Computed values

We ran GGA-PBEsol on the ruthenium–vacancy pair (Ru_Au–V_Au) in fcc Au (at the global minimum of its migration energy profile) (remark: a rival form or path lies close; this method missed its lab check) and found that its minimum principal component of the elastic dipole tensor (positive = expansive) is -11.6 eV, its second-largest principal component of the elastic dipole tensor (positive if the defect expands the lattice) is -11.5 eV and its largest principal value of the elastic dipole tensor (positive for lattice expansion) is -11.5 eV.

We ran RPBE-D3//r2SCAN+rVV10 on tBuCOOH adsorbed on dried amorphous SiO2, with strained, exposed Si and 1.4 free OH per nm² (coverage 0.69 per nm², reacted: split into C5H9O2 (on Si) and H (on O), 1 O-H bond opened) (remark: the same calculation in r2SCAN+rVV10 missed its lab check; one small patch, and a learned potential made the glass; the surface is metastable, as it has a lower form; other products may be lower) and found that its reactive chemisorption energy, gas-phase reference (negative = exothermic) is -2.66 eV.

When an O atom (bonded to 1 Ga and 2 Zn; to 2 Ga and 2 Zn without the defect; 3.02 Å from the defect) at an O vacancy holding two H (charge 0; as two H on metals; the missing O was bonded to 2 Ga and 1 Zn; nearest metals Ga at 1.8 Å, Zn at 2.0 Å, Zn at 2.5 Å, Zn at 2.6 Å and Zn at 3.5 Å) in a-Ga-Zn-O (cation ratio Ga:Zn = 1:2) is calculated with r²SCAN (remark: such values missed their lab check; a learned potential made the glass; includes a lasting rearrangement of the glass), the C_Q(¹⁷O) is 3.06 MHz and the asymmetry parameter of the nuclear quadrupole interaction is 0.18.

We ran RPBE ΔSCF on r2SCAN+rVV10 geometries on an O atom (in CHO2; bonded to H and C) of reacted HCOOH (split into CHO2 (on Rh) and H (on Rh)) on adsorbate-free Rh (111) facet (adsorbate coverage of 1.01 per nm²) (remark: other products may be lower) and found that its O 1s core-level binding energy (CLBE, Fermi-level reference, aligned to one measured peak) is 532.83 eV.

We ran HSE on the Σ3 (11-1)_1/(-1-15)_2 ATGB (rotation axis [1-10]) in diamond-cubic C (remark: from thin grains and few k-points, so it can be tenths of an eV off; the two grains' band edges are offset, which narrows the gap; a lower structure may exist; the boundary was relaxed in a higher electronic state) and found that its theoretical bandgap is 2.62 eV, its topmost occupied level with respect to the bulk VBM is -0.07 eV and its lowest unoccupied state energy referenced to the bulk conduction-band minimum is -2.71 eV.

When gaseous GeF3(OH) (name: trifluoro(hydroxy)germane) is calculated with ωB97X-D3(BJ), the ZPVE is 0.573 eV, the lowest harmonic vibrational wavenumber is 105 cm-1 and the maximum harmonic wavenumber ν̃_max is 3887 cm-1.

When SiH4-based thermal ALD of iridium on Ir(111) from the acetylacetonate precursor Ir(C2H4)2(acac) (doses: 10 Pa for 2 s then 100 Pa for 10 s, with 5 s purges, acac: acetylacetonate) is calculated with a mean-field microkinetic model on optB88-vdW//rev-vdW-DF2 (worse than guessing on published processes) (remark: this model missed its lab check; the model has no sink for the precursor's carbon, so any that stays limits growth; no growth of Ir, with solid Si favoured; that may be false, as this functional puts deposition too far uphill; not yet steady), the net Ir GPC at 100 °C is 0.0095 atoms/nm².

We ran optB88-vdW//r2SCAN+rVV10 on an inhibitor layer of butanethiol (bound by BuSH → C4H9S* + ½ H2) on bare (110) face of molybdenum (1.54 nm² supercell) (remark: r2SCAN+rVV10 missed its lab check on layers' densities and losses) and found that its ΔE_rxn per added molecule, 3.9 → 4.6 nm⁻² is -2.59 eV, its ΔE_rxn per added molecule, 4.6 → 5.2 nm⁻² is -1.98 eV, its ΔE_rxn per added molecule, 5.2 → 5.9 nm⁻² is -2.44 eV and its ΔE_rxn per added molecule, 5.9 → 6.5 nm⁻² is 0.24 eV.

When rutile TiO2 ((110) film strained 25% of the way to the lattice of IrO2, space group Cmm2, the ideal rutile cell's axes a ≤ b) is calculated with GGA-PBEsol (remark: not checked against measurements; functionals disagree on whether it's polar; the cell is polar, so this may be a frozen ferroelectric's response; undoped rutile TiO2 comes out much too soft), the ionic dipole moment per unit volume from formal charges is 18.1 μC/cm².

We ran harmonic transition-state theory on rev-vdW-DF2 on Ni/Si-terminated NiSi(111): SiI2OC(CH3)(CHC(CH3)(O))* -> acac* + SiI2* (acac: acetylacetonate) (remark: this method missed its lab check on barriers; the surface itself rearranges; a bond is so stretched that an adsorbate may be little more than its pieces) and found that its log10 kb (s⁻¹ per site, unit coverages) at 300 °C is 3.6.

When the tungsten vacancy (V_W) in Si3W5 (No. 140) (W on Wyckoff site 16k) is calculated with PBEsol + dilute-defect thermodynamics (remark: not checked against measurements), the low-T effective defect formation energy, E_f^eff, for the on-stoichiometry crystal is 1.42 eV.

When AlLi2Rh (No. 216) is calculated with r2SCAN + SOC (remark: not checked against measurements), the square of the Drude plasma energy, (ħω_p)² is 44.4 eV².

We ran rev-vdW-DF2 on RuF4 adsorbed on Al-terminated RuAl(100) precovered with 4.7 I per nm² (1.07 nm² cell) (remark: this method missed its lab check on clean surfaces) and found that its chemisorption or physisorption energy (negative if bound) is -6.93 eV and its weakening of adsorption relative to the clean surface (positive if weaker) is 1.45 eV.

When the reaction Al(CH3)3(g) + H* → Al(CH3)2* + CH4(g) (exchange with a surface group; the two bonds swap partners) at a surface Si atom at a step's edge on bilayer-stepped 4H-SiC(000-1):H surface (2.62 nm² surface cell) is calculated with transition-state theory on ωB97M-V//r2SCAN+rVV10 (remark: not checked against measurements), the log₁₀ of the rate of crossing the barrier from the gas, per free site, in s⁻¹, at p = 1 Torr and T = 1100 °C is -4.9, the log₁₀ of the rate of crossing the barrier from the gas, per free site, in s⁻¹, at p = 1 Torr and T = 1350 °C is -4.0, the log₁₀ of the rate of crossing the barrier from the gas, per free site, in s⁻¹, at p = 1 Torr and T = 1600 °C is -3.3, the base-10 logarithm of the rate constant (s⁻¹) at 1100 °C, with the adsorbed state as the initial state is 4.5, the base-10 logarithm of the rate constant (s⁻¹) at 1350 °C, with the adsorbed state as the initial state is 5.7 and the base-10 logarithm of the rate constant (s⁻¹) at 1600 °C, with the adsorbed state as the initial state is 6.5.

When wurtzite GaN with 4.17% Nd on the cation sublattice (fully relaxed, single Ga46Nd2N48 SQS) is calculated with HSE06 on r2SCAN+rVV10 geometries (remark: this method missed its lab check; 4f levels left out), the theoretical VBM–CBM gap (counting any defect levels) is 3.21 eV.

When the Al3Sc(111)/Ti(0001) coincidence interface containing interstitial carbon (1 solute per 0.87 nm², 1:4 surface unit cell match, twist angle 0°, Ti strain -1.6% and -1.6%) is calculated with r²SCAN (remark: this method missed its lab check; an idealized interface, with no sites tried inside the Ti; a lower, rearranged form isn't counted; the conductor would break within itself first), the solute-induced change in the work of separation per solute atom in the Rice-Wang model, solute on the Ti side after fracture (negative = embrittling) is 0.13 eV and the change in ideal work of separation per area, solute remaining on the Ti surface is 0.02 J/m2.